DFT results

| compound | symmetry | case | method | result |
|---|---|---|---|---|
| Au₄Ti | C2/m | - | PBE | unit-cell edge length a 9.297 Å; b 4.013 Å; cell length c 6.575 Å |
| ordered ZnSe₀.₅Te₀.₅ | R3m | - | PBEsol | unit-cell edge length a 4.145 Å; cell length c 20.29 Å |
| MgSiN₂ | R3m | C(N) (3-fold site), 1 in 14 | PBE | unit-cell edge length a 3.093 Å; cell length c 16.11 Å; ⟨dNN⟩ (dopant site, 3-fold coordination) 1.896 Å; relative change in volume per atom 0.451 % |
| RuWO₄ | P4̄2₁m | - | PBEsol | unit-cell edge length a 4.758 Å; cell length c 5.669 Å; ρ 9.028 g cm⁻³; mean nearest-neighbour (NN) spacing 1.932 Å; minimum atomic pair distance r_min 1.890 Å |
| ScTaO4 | Cmmm | under -1.6% of biaxial strain in the (001) plane ({001} on the underlying tetragonal axes) | PBEsol | unit-cell edge length a 6.553 Å; b 6.742 Å; cell length c 3.143 Å |
| MgZnO2 | Cm | - | PBE | unit-cell edge length a 11.86 Å; b 3.300 Å; cell length c 7.741 Å |
| K3Ca2SbO6 | Fddd | - | PBEsol | unit-cell edge length a 7.193 Å; b 9.823 Å; cell length c 20.09 Å |
| ordered W₀.₂₅Mo₀.₇₅O₃ | Pm | P(O) (site 4 of 12), 2.08% P | rVV10 | unit-cell edge length a 3.911 Å; b 3.728 Å; cell length c 14.70 Å; average distance from the dopant site to its nearest neighbor 2.224 Å; relative change in volume per atom 3.850 % |